Simulation summary

Compound, Space group, Case, Method, Result, experiment
trigonal W2S3Se, P3m1, -1.2% isotropic strain within the (0001) plane, PBE0@PBE, theoretical E_gap 1.94 eV, -
Ni, Im-3m, -, DFT-PBE, magnetization M 0.55 μB per atom, "Ni (bcc, Im-3m): saturation moment per atom 0.52 μB (film, grown on GaAs(100), thickness up to 3.5 nm)"